{"formula": "trigonal NiCu2V18P3", "sg": "P3", "xc": "DFT-PBEsol", "near-Fermi-level density of states (DOS, window half-width ≈ 0.4 eV) [states/eV per atom]": 1.125, "formation energy referenced to the P3 phases of V6NiP and V6CuP [meV per atom]": 0.730}
{"formula": "La2Au3Al4Ge", "sg": "C222", "case": "Si substituting for Al (site 3 of 3), 1 in 12", "xc": "DFT-PBEsol", "near-Fermi-level density of states (DOS, window half-width ≈ 0.4 eV) [states/eV per atom]": 0.385}
{"formula": "tetragonal Ir5ZrP", "sg": "P4/mmm", "xc": "r²SCAN+SOC", "near-Fermi-level density of states (DOS, window half-width ≈ 0.4 eV) [states/eV per atom]": 0.551}
{"formula": "tetragonal YCaSe2F", "sg": "P4/nmm", "xc": "DFT-PBEsol", "near-Fermi-level density of states (DOS, window half-width ≈ 0.4 eV) [states/eV per atom]": 0.249}
{"formula": "tetragonal Nb2TaZr", "sg": "P4/mmm", "case": "neutral Zr-site vacancy (V(Zr)), 32-atom supercell", "xc": "MGGAC", "near-Fermi-level density of states (DOS, window half-width ≈ 0.4 eV) [states/eV per atom]": 1.285}
{"formula": "Fe2NiGa", "sg": "P4/mmm", "xc": "DFT (LDA)", "near-Fermi-level density of states (DOS, window half-width ≈ 0.4 eV) [states/eV per atom]": 0.818, "DOS spin polarization near E_F [%]": -42.03, "maximum spin magnetic moment on a single atom [μB]": 2.268}
{"formula": "monoclinic ordered MoSe1.5Te0.5", "sg": "Pm", "xc": "DFT (LDA)", "near-Fermi-level density of states (DOS, window half-width ≈ 0.4 eV) [states/eV per atom]": 0.329}
{"formula": "Ti5Ga2Sn", "sg": "Fmmm", "xc": "AM05", "near-Fermi-level density of states (DOS, window half-width ≈ 0.4 eV) [states/eV per atom]": 1.274}
{"formula": "tetragonal Sn4Ir3RhBa2", "sg": "P-4m2", "case": "neutral Rh-on-Sn antisite (Rh(Sn)) (site 1 of 3), 30-atom supercell", "xc": "DFT (r2SCAN)", "near-Fermi-level density of states (DOS, window half-width ≈ 0.4 eV) [states/eV per atom]": 0.619}
{"formula": "hexagonal Al5W", "sg": "P6_322", "case": "Au replacing Al (Au(Al)) (site 1 of 3), sublattice concentration 1/30", "xc": "DFT-PBEsol", "near-Fermi-level density of states (DOS, window half-width ≈ 0.4 eV) [states/eV per atom]": 0.290}
{"formula": "hexagonal MoBaO3", "sg": "P6_3/mmc", "case": "neutral Mo self-interstitial (Mo(i)), 40-atom supercell", "xc": "DFT-PBEsol", "near-Fermi-level density of states (DOS, window half-width ≈ 0.4 eV) [states/eV per atom]": 0.371}
{"formula": "monoclinic AlAu2Sr2", "sg": "C2/m", "case": "neutral Al-on-Au antisite (Al(Au)) (9-fold site), 30-atom supercell", "xc": "vdW-DF-cx", "near-Fermi-level density of states (DOS, window half-width ≈ 0.4 eV) [states/eV per atom]": 0.619}